Task: estimate the r²SCAN ΔSCF on r²SCAN+rVV10 geometries result for an Al atom (bonded to O and 2 C, and to N of the surface) of intact adsorbed AlMe2(OiPr) on TiN(111) slab capped by a complete layer of NH in place of the next N plane (coverage = 1.08/nm2) (remark: not checked against measurements; an idealized termination).
Answer: initial-state part of the Al 2p3/2 shift (relative to Al bonded to O and 2 C in gaseous AlMe2(OiPr), after adding the adsorbate-free surface's work function) -1.96 eV